First-principles data

Formula & Space group & System & Theory & Remark & Result & expt. \\
\hline
Au$_{3}$Ag$_{2}$Cu$_{2}$Al$_{2}$ & P3m1 & 4.5 GPa & PBEsol & - & theoretical E$_{g}$ 0.00 eV & - \\
Ge$_{2}$SiC & P-4m2 & - & revPBE+D3(BJ) & - & cell volume per atom 16.2 Å^3/atom & - \\
ordered CuI$_{0.25}$Cl$_{0.75}$ & P-43m & biaxial ε$_{∥}$ = -1%, (111) plane & PBEsol & without LO-TO splitting & maximum zone-center phonon frequency (no LO-TO splitting) 243 1/cm & - \\
BaHgF$_{2}$Cl$_{2}$ & R-3m & - & PET-MAD-S 1.6+D3(BJ) (machine-learned potential) & - & cell volume per atom 25.4 Å^3/atom & - \\
wurtzite ZnO & P63mc & +3% shear strain between [11-20] and [0001] & GW (G0W0@PBE) & - & theoretical minimum direct band gap 2.070 eV & unstrained ZnO (hexagonal, P63mc): band gap 3.3 eV \\
cubic SrSnO3 & Pm-3m & -2% uniaxial strain along [111] & GW (G0W0@PBE) & - & theoretical E$_{g}$ 2.45 eV & unstrained SrSnO3 (perovskite, Pnma): optical gap 4.06 eV \\
1T-hafnium disulfide & - & ε_[1-100] = +2%, uniaxial & HSE06@PBE & - & theoretical E$_{g}$ 1.73 eV & unstrained HfS2 (P-3m1): band gap 1.9 eV \\
YSc$_{4}$AlN$_{6}$ & Cm & - & AM05 & doubtful: it includes the strain energy of another functional's geometry & formation energy from the elements -1.96 eV per atom & - \\